## AlSb, sodium atom occupying an aluminum lattice site, charge -2
DFT-PBEsol results
remark: rough, as an atom is too loosely held to be harmonic
Na–Sb bond-stretching force constant (4 nearest Sb neighbours): 3.3 eV/Å²